Within PBEsol (partly with r2SCAN force constants) + T-matrix and Boltzmann transport, the Y_Zn defect in rhombohedral indium gallium zinc oxide (ZnInGaO4) (R3m, rhombohedral) (ordered model, q = +1, n_def = 1×10²⁰ cm⁻³, T = 300 K, BTE-RTA without phonon-carrier scattering) (remark: the same calculation in r2SCAN missed its lab check on dopants that give free carriers; the defect's scattering is probably a little low; the real, disordered material conducts heat much less well) is found to have a phonon mean free path (below which 50% of the heat is carried) of 180 nm.